Calculated properties

With revPBE+D3(BJ), we obtain for a two-dimensional (2D) nanosheet of Ga<sub>2</sub>SeS (remark: doubtful) an ionization energy of 6.1 eV.
Calculations on a sheet of Bi2ScSbTe6 with DFT (PBE) (remark: doubtful) yield an ionization energy of 5.0 eV.
Calculations on a two-dimensional (2D) nanosheet of SrBiSe<sub>2</sub>F with HSE06@PBE yield an ionization energy of 5.3 eV.
With DFT (PBEsol), we obtain for a two-dimensional (2D) nanosheet of V<sub>2</sub>NiS<sub>5</sub> (vanadium nickel sulfide) (at the lattice parameters of Ta<sub>2</sub>NiS<sub>5</sub>) an ionization energy of 5.8 eV.
Calculations on a sheet of WSSe (-1.6% biaxial strain in its plane) with DFT (r2SCAN) (remark: doubtful) yield an ionization energy of 5.9 eV.
With HSE06@PBE, we obtain for a two-dimensional (2D) nanosheet of MoW<sub>3</sub>Se<sub>6</sub>Te<sub>2</sub> (remark: doubtful) an ionization energy of 4.9 eV.
Calculations on a two-dimensional (2D) nanosheet of GeSnS<sub>2</sub>Se<sub>2</sub> (uniaxial Δa/a<sub>0</sub> = +1.2%, with a the shortest lattice vector) with DFT (r2SCAN) yield an ionization energy of 6.3 eV.
With DFT (PBEsol), we obtain for a two-dimensional (2D) nanosheet of SnSiS<sub>2</sub>Se<sub>2</sub> (remark: doubtful) an ionization energy of 5.6 eV.
Calculations on a two-dimensional (2D) nanosheet of WSeTe with HSE06@PBE (remark: doubtful) yield an ionization energy of 5.5 eV.
Calculations on a two-dimensional (2D) nanosheet of InGaS<sub>2</sub> (indium gallium sulfide) with DFT (r2SCAN) (remark: doubtful) yield an ionization energy of 6.8 eV.
With HSE06@PBE, we obtain for a two-dimensional (2D) nanosheet of Sb<sub>2</sub>Se<sub>2</sub>Te (both in-plane lattice constants changed by +3%) (remark: doubtful) an ionization energy of 5.5 eV.
With DFT (LDA), we obtain for a sheet of CdSeMoO6 (+3% biaxial strain in its plane) an ionization energy of 8.7 eV.
With DFT (PBE), we obtain for a two-dimensional (2D) nanosheet of ZrPtS<sub>2</sub>Se<sub>2</sub> (remark: doubtful) an ionization energy of 5.4 eV.
Calculations on a sheet of GeSe with AM05 yield an ionization energy of 4.5 eV.
Calculations on a two-dimensional (2D) nanosheet of thallium gallium telluride (TlGaTe<sub>2</sub>) with PBEsol+D3(BJ) (remark: doubtful) yield an ionization energy of 4.2 eV.
Calculations on a two-dimensional (2D) nanosheet of zirconium nitride chloride (ZrNCl) with DFT (r2SCAN) yield an ionization energy of 6.9 eV.